Simulation summary

We ran HSE12 on MoCo3 [Pmmn, no. 59] and found that its magnetic moment per atom is 1.26 μ_B/atom.
We ran DFT-PBEsol on Mn2FeCo [I-4m2] (remark: doubtful) and found that its magnetic moment per atom is 0.14 μ_B/atom.